Simulation summary

A gallium-for-hafnium substitution neighboring a tungsten-for-hafnium substitution in ZrHfO₄ in Pc, monoclinic (an ordered alloy, in its lowest form at each charge) was studied in HSE (remark: it may have changed its form; not checked against measurements), where its strain-induced shift in formation energy under +2% in-plane biaxial strain on (001), q = +1, E_F = E_VBM equals -154 meV. Within HSE, Hf on Si's site next to Hf on Si's site in alpha-quartz SiO2 in P3221 (in its lowest form at each charge) (remark: the supercell may bias an open shell's anisotropy; it may have changed its form; not checked against measurements) is found to have a strain-induced shift in formation energy under +2% in-plane biaxial strain on (001), q = -1, E_F = E_VBM of -418 meV.